cubic Fr₂NaTlCl₆ (Fm3̄m) by DFT (PBEsol) → mean clamped-ion dielectric constant 3.276, direction-averaged n(0) 1.810, optical anisotropy Δn (n_e − n_o) 0.000
MnCoPtGa, (110)-oriented film, roughly 8 Å in thickness, outermost Co sites occupied by Ir by hybrid DFT (HSE06) → DOS near E_F (about ±0.2 eV) 0.297 states/eV per atom, near-E_F spin polarization -5.33 %, largest on-site spin moment 4.310 μ_B
orthorhombic ordered Ba₀.₅Ca₀.₅Au₅ (Pmmm), point defect V_{Au}⁰ (site 2 of 5), 24-atom simulation cell by DFT (r2SCAN) → mean outward relaxation of the nearest neighbours around the defect -0.021 Å, largest displacement of a host atom 0.315 Å
rhombohedral LaNiO₃, point defect Te_{Ni}, with 7.14% tellurium by hybrid DFT (HSE06) → DOS near E_F (about ±0.4 eV) 0.064 states/eV per atom, near-E_F spin polarization 100 %, M_tot per cell 16 μ_B, largest on-site spin moment 1.598 μ_B
orthorhombic Ca₃PbH₂(110) surface (Cmcm), t_film = 13.9 Å by hybrid DFT (HSE06) → ionization potential (IP) 3.11 eV
orthorhombic Ni₂AuZn(100) surface (Pmmn), t_film = 8.5 Å by DFT (r2SCAN) → mean nearest-neighbour distance 2.542 Å, shortest interatomic distance 2.517 Å
orthorhombic MgVO₃ (Cmcm) by r2SCAN+rVV10 (remark: doubtful) → computed widest DOS gap near the Fermi level E_F 2.042 eV
Ni3In (Pm-3m), Mn substituting for In, 1 in 8 by hybrid DFT (HSE06) (remark: doubtful: it includes the strain energy of another functional's geometry) → substitution energy -0.26 eV
Rb5H3Cl2 (C2/m), neutral Cl vacancy, 30-atom cell by DFT (LDA) (remark: doubtful: the moment doesn't fit the electron count, so bands are partly filled on this k-mesh) → M_tot per cell 0.753 μ_B, largest on-site spin moment 0.152 μ_B
HfZrSbAs (P-6m2), neutral Hf vacancy, 32-atom cell by DFT (r2SCAN) → mean outward relaxation of the nearest neighbours around the defect -0.075 Å, largest displacement of a host atom 0.087 Å
monoclinic ordered Ba₀.₅Sr₁.₅Zn(110) surface (C2/m), t_film = 12.8 Å by hybrid DFT (HSE06) → computed band-gap energy 0.00 eV
L12 ZrAl₃, point defect Zr_{Al}⁰, 32-atom simulation cell by DFT (r2SCAN) → mean outward relaxation of the nearest neighbours around the defect 0.019 Å, largest displacement of a host atom 0.097 Å
Hf2Ti3Ge4 (P21/c), (010) surface, 6.8 Å film by DFT (PBEsol) → γ_surf 2.32 J m-2
trigonal VSn₄S₅Se₅ (P3m1), point defect v_{Sn}⁰ (site 3 of 4), 45-atom simulation cell by rVV10 (remark: doubtful: the cells may differ in a second way, such as a distortion that only some of them made, so their differences needn't come from the stated change) → largest on-site spin moment 1.448 μ_B
cubic ScPt₄Au (F4̄3m) by DFT (r2SCAN) → enthalpy of formation -0.63 eV/atom
tetragonal AlSb(001) surface (P4₂/mnm), t_film = 10.9 Å by HISS+SOC → conduction band minimum below the vacuum level 3.97 eV [lab value: AlSb (zincblende, F-43m): electron affinity = 3.65 eV]